DFT results

formula, case, theory, remark, smallest bond length d(Zr–O) [Å], longest Zr-O bond distance [Å], Zr(surface)-F(adsorbate) bond distance [Å]
pristine (-111) facet of m-ZrO2, "surface Zr atom (bonded to 6 O, and to F of the adsorbate; 0.8 Å below the adsorbate-free surface's top heavy atom; one of 2 alike) beside reacted hexafluorobutadiene (split into C4F4 (on O and Zr) and 2 × F (on Zr)), at a coverage of 0.75/nm²", r²SCAN+rVV10, other products may be lower, 2.11, 2.44, 1.94